Computed values

ωB97X-D3(BJ) run on product complex of the gas-phase ligand exchange Ru(Me-amd)2(CO)2 + SiH(CH3)3 → RuH(Me-amd)(CO)2 + Si(CH3)3(N(C(CH3)(NCH3))(CH3)), singlet; Me-amd: N,N'-dimethylacetamidinate finished: Ru–N separation for the bond that undergoes scission in the reaction = 2.18 Å, Mayer bond order of the Ru–N bond broken in the reaction = 0.32, Si–H separation for the bond that undergoes scission in the reaction = 2.87 Å, Mayer bond order of the Si–H bond broken in the reaction = 0.02, distance between the Ru and H atoms that become bonded in the reaction = 1.58 Å, Mayer bond order of the Ru–H bond formed in the reaction = 0.86